Calculated properties

With r2SCAN+rVV10, we obtain for KSr2IO6 in R-3 (remark: without LO-TO splitting) a top zone-centre optical mode of 722 1/cm. Calculations on LiNbO3-type magnesium metastannate with r²SCAN yield an electron density-of-states effective mass of 0.33 mₑ, a smallest principal value of the conduction-band effective mass tensor of 0.32 mₑ, a heaviest principal electron mass of 0.34 mₑ, a splitting between the lowest and next conduction bands at the conduction band minimum of 3.96 eV, a hole DOS mass of 9.33 mₑ and a hole effective mass in the lightest direction of 2.89 mₑ. Calculations on ReTcP in Pnma with r²SCAN yield a volume of 13.5 Å³ per atom. Calculations on CaPtSi in Pnma with r2SCAN+rVV10 yield a total solar absorptance of a smooth, flat surface of 41 %, a −ε′/ε″ (633 nm) of 0.58, a reflectance R at λ = 633 nm of 59 %, a daylight transmittance at a film thickness of 10 nm of 45 % and a reflectance difference between polarizations at 633 nm of 23 points.